Calculated properties

rhombohedral Mg2Mn3O8 in R-3m by r2SCAN → density 4.04 g/cc, energy above the convex hull of competing phases 31 meV/atom, cohesive energy (E_coh) 5.08 eV/atom
triclinic Li7Ga9S16 in P1 by r2SCAN+rVV10 → density 3.05 g/cc, energy above the convex hull of competing phases 54 meV/atom, cohesive energy (E_coh) 3.83 eV/atom
triclinic (As4S6)(S8)3 in P1 by r2SCAN+D4 → density 2.22 g/cc, energy above the convex hull of competing phases 33 meV/atom
tetragonal Ba2Nb4O7 in I4/mmm by r2SCAN → density 6.68 g/cc, energy above the convex hull of competing phases 60 meV/atom, cohesive energy (E_coh) 6.52 eV/atom, density of states at the Fermi energy 0.23 per eV per atom
triclinic Ag16Cu8SbO4(PO4)7 in P1 by r2SCAN → density 6.17 g/cc, energy above the convex hull of competing phases 92 meV/atom, cohesive energy (E_coh) 4.21 eV/atom
orthorhombic BiTa29N50 in Amm2 by r2SCAN → density 9.91 g/cc, energy above the convex hull of competing phases 52 meV/atom, cohesive energy (E_coh) 7.09 eV/atom
monoclinic NaZr4C2O4 in P2/m by r2SCAN → density 5.16 g/cc, energy above the convex hull of competing phases 102 meV/atom, cohesive energy (E_coh) 6.92 eV/atom, density of states at the Fermi energy 0.16 per eV per atom
monoclinic GdInBr6 in C2 by r2SCAN+rVV10 → density 4.74 g/cc, energy above the convex hull of competing phases 28 meV/atom, cohesive energy (E_coh) 3.51 eV/atom